Computed values

- rhombohedral BaVF₆ (#166): LDA (remark: doubtful: it includes the strain energy of another functional's geometry) formation energy -3.51 eV atom⁻¹
- rhombohedral Hf₄Co₂Cu (#166): PBEsol+DMFT maximum long-time d-shell magnetic moment in the paramagnetic phase 0.243 μ_B, maximum instantaneous local moment of a d shell 1.456 μ_B, ratio of the quasiparticle effective mass to the band mass 1.171
- Pb3SnHgSe5 (R3m): GW (G0W0@r²SCAN) calculated E_g^dir 0.605 eV
- rhombohedral Na₃AsSe₃ (#161): SevenNet-l3i5 (machine-learned potential) compression modulus 16 GPa